1. Zr4AgAl3 (I4/mmm): PET-OMat-S (machine-learned potential) volume per atom 19.5 Å3/atom
2. Mg4Cd2TeSe5 (P1), +1% uniaxial deformation along [001]: PBEsol volume per atom 27.9 Å3/atom
3. Ca2Pd2Ru2Si3Ge (C2): r²SCAN volume per atom 17.2 Å3/atom
4. Cd3HgSSe2Te (Cm): Stillinger-Weber (force field) volume per atom 28.4 Å3/atom
5. VCrW (I4mm): SCAN+rVV10 volume per atom 13.2 Å3/atom
6. ScB3As4 (P-4m2): HSE06 volume per atom 16.1 Å3/atom
7. TiV4Mo3 (P4/mmm): PET-OMat-S (machine-learned potential) volume per atom 14.6 Å3/atom
8. Ca2CuO2I (R-3m): r²SCAN volume per atom 20.8 Å3/atom